Calculated properties

Compound	Case	Theory	Remark	Result
fluorinated wurtzite ZnO(101̄0) with 11.9 F/nm²	ligand transfer F* + SiH2Cl2 → Cl* + SiH2FCl, which hands Cl to a top Zn atom (originally bonded to 4 F and 1 O), A = 1.34 nm² per surface cell	transition-state theory on ωB97M-V//r2SCAN+rVV10	r2SCAN+rVV10 missed its lab check on barriers; the surface is metastable, as it has a lower form	log10 of the reaction rate per free site (s⁻¹) from the gas at 1 Torr and 150 °C 0.7; log10 of the reaction rate per free site (s⁻¹) from the gas at 1 Torr and 250 °C 0.8; log10 of the reaction rate per free site (s⁻¹) from the gas at 1 Torr and 350 °C 0.8; log10(k/s⁻¹) from the adsorbed state at 150 °C 5.9; log10(k/s⁻¹) from the adsorbed state at 250 °C 7.0; log10(k/s⁻¹) from the adsorbed state at 350 °C 7.7
splitting of SiCl₂CH₂CHCH₂* into CH₂CHCH₂* and SiCl₂* on the (010) face of NiSi terminated by nickel and silicon (b the shortest axis, c the longest)	-	RPBE//rev-vdW-DF2	the saddle has no imaginary mode on a rigid slab	energy barrier for the surface reaction from the adsorbed initial state 1.20 eV
clean Cu(100) surface after uptake of 7.9 F atoms/nm²	removal of one surface atom as CuF2(g), A = 1.01 nm² per surface cell	RPBE//r2SCAN+rVV10	not checked against measurements; an upper bound	energy of removal at the most favourable site found, using surface ligands where any are needed 2.05 eV
hydroxylated anatase TiO2(001), with 4.7 terminal OH per nm²	surface Ti atom (bonded to 5 O and H; 1.7 Å below the adsorbate-free surface's top heavy atom) beside intact adsorbed trisilylamine, coverage 0.78 per nm²	PBEsol ΔSCF on r2SCAN+rVV10 geometries	its lab check passed, but had no case like this; the real surface's full reconstruction is left out; less sure for a transition metal in a compound	XPS chemical shift of Ti 2p3/2 from the substrate component -0.07 eV
SiCl adsorbed on Si-terminated NbSi2(10-12) precovered with 3.9 N per nm²	1.53 nm² cell	optB88-vdW//rev-vdW-DF2	the same calculation in rev-vdW-DF2 missed its lab check on clean surfaces; the surface itself rearranges; the layer has a lower arrangement that the search missed; the search may have missed a lower arrangement of the layer	E_f [SiH₄(g)/HCl(g)/H₂(g) reference] -1.31 eV; coverage-induced change in adsorption energy from the clean surface (positive if weaker) 0.25 eV
monoclinic Ga₂O₃	substitutional phosphorus impurity at the oxygen site, on the O site with 4 Ga neighbours at a mean 2.01 Å, and after taking an electron on the O site with 3 Ga neighbours at a mean 1.87 Å, net spin 0 μB at charge +7 and 1 μB at charge +6	HISS	it has rearranged away from the named sites; the same atoms are lower as another defect; one charge is never the lowest (negative U); an unsure charge correction; this method missed its lab check	(7+/6+) defect level above the top of the valence band 2.33 eV; (7+/6+) defect level below the bottom of the conduction band 3.06 eV
amorphous InGaZnO_x (In/Ga/Zn molar ratio 1/3/6)	O atom (bonded to 1 Ga and 3 Zn; 3.27 Å from the defect) at an O vacancy (charge 0; the missing O was bonded to 1 Ga and 2 Zn; nearest metals Zn at 1.3 Å, Ga at 1.6 Å, Ga at 2.8 Å, Zn at 2.9 Å and Zn at 3.4 Å)	LAK on r2SCAN geometries	such values missed their lab check; a learned potential made the glass	NQCC C_Q for ¹⁷O 4.54 MHz
amorphous InGaZnO_x (In/Ga/Zn molar ratio 3/2/1)	O atom (bonded to 3 In and 1 Ga; 3.12 Å from the defect) at interstitial H (charge -1; as H on metal; nearest metals In at 1.8 Å, In at 2.2 Å, Ga at 3.0 Å, Zn at 3.6 Å and In at 3.7 Å)	DFT (r2SCAN)	not checked against measurements; a learned potential made the glass; usually not the lowest form at this charge; includes a lasting rearrangement of the glass; without the cell's charged background, about 0.2 eV higher per unit of positive charge; with the core hole its sign may differ	initial-state O 1s core-level binding energy shift relative to the O average in the defect-free film 0.54 eV; O 1s binding energy shift without final-state effects, relative to the same atom in the absence of the defect 0.27 eV
Mo-O cleavage by aqueous HO₂⁻ (O-O bond preserved) in a MoO₂(OH)-OMoO₂OH cluster representing MoO₃	3 added explicit waters, c(etchant) = 1 mol/L, via initial addition of the new group to the metal	ωB97M-V/SMD//B3LYP-D4	this method missed its lab check; includes the metal's uptake of water; the metal may hold too few waters; forms with a further bridge, which can be much lower, were left out	electronic energy of the reactant complex relative to the isolated reactants -163.9 kJ/mol; electronic energy of the first intermediate (bond intact, new non-water ligand on the metal) relative to the separated reactants -166.1 kJ/mol; TS2 electronic energy (H transfer, vs. free reactants) -139.8 kJ/mol; electronic energy of the second reaction intermediate referenced to the free reactants (before bond cleavage, metal bearing a new non-water ligand) -180.8 kJ/mol; electronic energy change from the separated reactants to transition state 3 (Mo-O bond dissociation) -130.6 kJ/mol
the reaction SiH4* → SiH3* + H* on Si-terminated PtSi(011) (axes b < a < c) precovered with 3.8 CH2CHCH2 per nm²	1.58 nm² cell	RPBE//rev-vdW-DF2	the barrier may be too low, as DFT didn't follow the whole path; the reactant is unbound in this method, so this means little	energy barrier for the surface reaction from the adsorbed initial state 1.07 eV
monoclinic P21/c HfO₂ with 6.25% cation-site K doping and 4.69% of O sites vacant for charge compensation	zero pressure, one Hf₃₀K₂O₆₁ SQS	r2SCAN+rVV10	-	orientationally averaged static dielectric constant, clamped cell 16.7; lowest principal low-frequency permittivity at constant strain, electronic plus ionic 14.3; intermediate principal low-frequency dielectric constant at constant strain, ionic plus electronic 17.9; largest principal static dielectric constant at fixed strain 18.0
gas-phase dissociation Pt(CO)3(CNMe) → Pt(CO)2(CNMe) + CO	CNMe: methyl isocyanide	ωB97M-V//ωB97X-D3(BJ)	not checked against measurements	bond dissociation energy at 0 K 0.56 eV